Crystal, Space group, lab value, Theory, Result
Al3Zr5N, P63/mcm, -, DFT-r2SCAN, density 5.53 g/cc; energy relative to competing phases 53 meV/atom; energy of cohesion 5.68 eV/atom; density of states at the Fermi level 0.63 per eV per atom
TcY8Si7O28, Cm, -, r2SCAN0, density 4.20 g/cc; energy relative to competing phases 62 meV/atom
Ni4CuZn3, P4/mmm, -, DFT-r2SCAN, density 9.02 g/cc; energy relative to competing phases 12 meV/atom; energy of cohesion 3.54 eV/atom; density of states at the Fermi level 0.35 per eV per atom
CuRhSr2, R3m, -, r2SCAN+rVV10, density 4.64 g/cc; energy relative to competing phases -19 meV/atom; energy of cohesion 3.64 eV/atom; density of states at the Fermi level 0.59 per eV per atom
K3ScP2O8, P-3m1, -, r2SCAN+rVV10, density 3.06 g/cc; energy relative to competing phases 6 meV/atom; energy of cohesion 5.45 eV/atom
SrCu4Ag, Cmmm, -, DFT-r2SCAN, density 7.41 g/cc; energy relative to competing phases 33 meV/atom; energy of cohesion 3.44 eV/atom; density of states at the Fermi level 0.41 per eV per atom
Zr3TlO, Cmcm, -, DFT-r2SCAN, density 8.86 g/cc; energy relative to competing phases 43 meV/atom; energy of cohesion 5.63 eV/atom; density of states at the Fermi level 0.53 per eV per atom
A15 trimolybdenum silicide, -, "density = 8.97 g/cm³ (A15, X-ray)", DFT-PBEsol, density 9.13 g/cc; energy relative to competing phases -65 meV/atom; density of states at the Fermi level 0.45 per eV per atom
Ti4HfN4, I4/m, -, DFT-r2SCAN, density 7.18 g/cc; energy relative to competing phases 47 meV/atom; energy of cohesion 6.68 eV/atom; density of states at the Fermi level 0.48 per eV per atom
Ta2HfN, P4/nmm, -, DFT-r2SCAN, density 15.27 g/cc; energy relative to competing phases 57 meV/atom; energy of cohesion 7.67 eV/atom; density of states at the Fermi level 0.57 per eV per atom
Ti2AlO4, Fd-3m, -, r2SCAN+U, density 4.20 g/cc; energy relative to competing phases 12 meV/atom
VCo16Ca3O32, P1, -, r2SCAN+U, density 4.67 g/cc; energy relative to competing phases 126 meV/atom
PaRbF6, Cmme, -, r2SCAN+rVV10, density 4.85 g/cc; energy relative to competing phases 123 meV/atom; energy of cohesion 5.42 eV/atom
HgGaSbTe, R3m, -, DFT-r2SCAN, density 6.76 g/cc; energy relative to competing phases 12 meV/atom; energy of cohesion 2.24 eV/atom
Nb6Li5O18, P1, -, DFT-r2SCAN, density 4.57 g/cc; energy relative to competing phases 54 meV/atom; energy of cohesion 6.08 eV/atom
BiNiLa2, Pnma, -, DFT-r2SCAN, density 7.74 g/cc; energy relative to competing phases 0 meV/atom; energy of cohesion 4.49 eV/atom; density of states at the Fermi level 0.19 per eV per atom
Ag2CdGeSe4, I-4, -, r2SCAN+rVV10, density 5.72 g/cc; energy relative to competing phases 11 meV/atom; energy of cohesion 3.16 eV/atom
Ta6Rb8O19, R-3, -, DFT-r2SCAN, density 4.86 g/cc; energy relative to competing phases 42 meV/atom; energy of cohesion 5.98 eV/atom
Pt2Te, Pnma, -, DFT-r2SCAN, density 14.27 g/cc; energy relative to competing phases 166 meV/atom; energy of cohesion 4.63 eV/atom; density of states at the Fermi level 0.46 per eV per atom
Bi2Te2S, Pnma, "Bi2Te2S (tetradymite, R-3m): density = 7.3 g/cm³", r2SCAN+rVV10, density 7.51 g/cc; energy relative to competing phases 60 meV/atom; energy of cohesion 2.89 eV/atom
β-bismuth tantalate, -, BiTaO4 (phase not stated): density = 9.149 g/cm³ (from XRD lattice parameters), r2SCAN+rVV10, density 9.36 g/cc; energy relative to competing phases 5 meV/atom; energy of cohesion 6.15 eV/atom
Sn6SiO8, P63mc, -, DFT-r2SCAN, density 5.24 g/cc; energy relative to competing phases 45 meV/atom; energy of cohesion 4.81 eV/atom
Sc6GeS5, C2/m, -, DFT-r2SCAN, density 3.81 g/cc; energy relative to competing phases 7 meV/atom; energy of cohesion 5.51 eV/atom; density of states at the Fermi level 0.43 per eV per atom
MgZr2O5, Cmcm, -, DFT-r2SCAN, density 4.42 g/cc; energy relative to competing phases 54 meV/atom; energy of cohesion 6.91 eV/atom